Calculated properties

V3C2 (vanadium carbide) (Cmcm) by r2SCAN meta-GGA => intensity reflection coefficient at 450 nm 51 %, intensity reflection coefficient at 550 nm 56 %, intensity reflection coefficient at 633 nm 56 %, intensity reflection coefficient at 650 nm 57 %
Sc3RhPt3 (R-3) by r2SCAN meta-GGA => scandium 3d occupation number per atom 1.8, barycentre of the filled part of the Sc 3d band referenced to the Fermi energy -2.91 eV, rhodium 4d occupation number per atom 8.5, barycentre of the filled part of the Rh 4d band referenced to the Fermi energy -2.36 eV, platinum 5d occupation number per atom 9.0, barycentre of the filled part of the Pt 5d band referenced to the Fermi energy -3.57 eV
Zr2V3Fe intermetallic (P63/mmc) by r2SCAN meta-GGA => net magnetization 0.00 μB per atom
ZrTa2Mn3 intermetallic (P4/mmm) by r2SCAN meta-GGA => Zr 4d contribution to N(EF) in states per eV per Zr atom 0.17, Ta 5d contribution to N(EF) in states per eV per Ta atom 0.14, Mn 3d contribution to N(EF) in states per eV per Mn atom 0.86